First-principles data

crystal  case  method  remark  ¹⁷O quadrupolar coupling constant C_Q [MHz]
a-InGaZnO<sub>4</sub> (low density, 4.75 g/cc)  O atom (bonded to 3 In at 2.12 to 2.19 Å), defect-free, melt-quenched sample 1  LAK on r2SCAN geometries  such values missed their lab check; a learned potential made the glass  4.61
a-GaZnO (Ga:Zn = 2:1)  O atom (bonded to 2 Ga and 1 Zn at 1.81 to 2.00 Å), defect-free, melt-quenched sample 1  r2SCAN with semicore states  such values missed their lab check; a learned potential made the glass  5.20